Computed values

diamond cubic Si in Fd-3m, Sc on Si's site, net spin 0 μB at charge +1 and 1 μB at charge 0, in a metastable form at charge +1 | HSE06 (remark: one charge would lose its carrier to a band) | configuration coordinate displacement ΔQ for the +1/0 transition 5.53 amu^½ Å | largest shift in atomic position between the relaxed +1 and 0 charge states 0.60 angstrom
InGaZnO₄ in P2/m, monoclinic, N_O, cation-ordered structure, O site coordinated by 2 Ga + 2 Zn, average distance 1.99 Å, total magnetic moment 1 μB for q = +2 and 2 μB for q = +1, metastable configuration for q = +1 | r2SCAN (remark: one charge is never the lowest (negative U); a lower electronic state was found; one charge would lose its carrier to a band) | configuration coordinate displacement ΔQ for the +2/+1 transition 3.30 amu^½ Å | largest shift in atomic position between the relaxed +2 and +1 charge states 0.21 angstrom
Ge-I, Geᵢ, net magnetization 0 μB (q = +2), 1 μB (q = +1) | HISS (remark: one charge is never the lowest (negative U)) | configuration coordinate displacement ΔQ for the +2/+1 transition 10.65 amu^½ Å | largest shift in atomic position between the relaxed +2 and +1 charge states 0.89 angstrom
interstitial H near the interface of nitrided SiO2 on the polar faces of 4H-SiC, 1.9 Å into the amorphous SiO2 from interface 1, the Si face, (0001), of 4H-SiC against nitrided SiO2, bonded to 1 N at charge +1, bonded to 1 Si at charge -1 | HSE06 (remark: one site in one model; one charge is only metastable; this method missed its lab check; includes rebonding) | configuration coordinate displacement ΔQ for the +1/0 transition 2.6 amu^½ Å
beta-Ga₂O₃, N_O, O site with Ga coordination number 3 and average bond distance 1.91 Å, supercell moment 1 μB for charge +2, 0 μB for charge +1, metastable atomic arrangement for charge +1 | DD-r²SCAN | configuration coordinate displacement ΔQ for the +2/+1 transition 4.55 amu^½ Å | largest shift in atomic position between the relaxed +2 and +1 charge states 0.45 angstrom
4H-SiC, Vac_C, at the k site of the C sublattice, magnetization 1 μB (charge state +1) and 0 μB (charge state 0), metastable geometry in charge state 0 | DD-r²SCAN | configuration coordinate displacement ΔQ for the +1/0 transition 1.82 amu^½ Å | largest shift in atomic position between the relaxed +1 and 0 charge states 0.16 angstrom
alpha-quartz SiO₂ in P3₂21, trigonal, Liᵢ, net magnetization 0 μB (q = +1), 1 μB (q = 0) | HSE06 (remark: one charge is never the lowest (negative U)) | configuration coordinate displacement ΔQ for the +1/0 transition 4.55 amu^½ Å | largest shift in atomic position between the relaxed +1 and 0 charge states 0.55 angstrom
wurtzite GaN in P6₃mc, hexagonal, Sb_Ga, net magnetization 0 μB (q = +2), 1 μB (q = +1) | HISS | configuration coordinate displacement ΔQ for the +2/+1 transition 2.16 amu^½ Å | largest shift in atomic position between the relaxed +2 and +1 charge states 0.16 angstrom